Simulation summary

r2SCAN+rVV10 with HSE06 band edges run on cubic PtSn₂ (110)/cubic AlSb (110) interface (remark: this method failed a lab check: a barrier's change between two metals on one substrate) finished: n-type Schottky barrier height = 1.04 eV, p-type Schottky barrier height = 0.513 eV
r2SCAN+rVV10 with HSE06 band edges run on Pnma Nb2C(100) on P63/mmc Na3As(10-10) (remark: this method failed a lab check: a barrier's change between two metals on one substrate) finished: n-type Schottky barrier height = -0.937 eV, p-type Schottky barrier height = 1.65 eV
r2SCAN+rVV10 with HSE06 band edges run on Re (0001)/TiO₂ (001) (anatase structure) interface finished: n-type Schottky barrier height = 0.226 eV
r2SCAN+rVV10 with HSE06 band edges run on cubic TiN (100)/B1 NaI (100) interface, lattice match 2 (remark: this method failed a lab check: a barrier's change between two metals on one substrate) finished: n-type Schottky barrier height = 1.02 eV, p-type Schottky barrier height = 3.45 eV
r2SCAN+rVV10 with HSE06 band edges run on Im-3m Na(110) on P63/mmc WS2(0001) (remark: this method failed a lab check: a barrier's change between two metals on one substrate) finished: n-type Schottky barrier height = 0.424 eV, p-type Schottky barrier height = 1.08 eV
r2SCAN+rVV10 with HSE06 band edges run on hexagonal Re (101̄1)/rock-salt MgO (100) interface (remark: this method failed a lab check: a barrier's change between two metals on one substrate) finished: n-type Schottky barrier height = 2.72 eV, p-type Schottky barrier height = 3.98 eV
r2SCAN+rVV10 with HSE06 band edges run on Mo (110)/single-layer HfS₂ junction (remark: the sheet didn't stay whole; this method failed a lab check: a barrier's change between two contacts, against spectra) finished: n-type Schottky barrier height = 0.443 eV, p-type Schottky barrier height = 1.61 eV
r2SCAN with hybrid band edges run on GaN–amorphous Al₀.₇In₀.₃O₁.₅ interface (remark: a learned potential made the glass; this method failed a lab check: barrier for electrons) finished: CBM of Al₀.₇In₀.₃O₁.₅ relative to GaN = 0.450 eV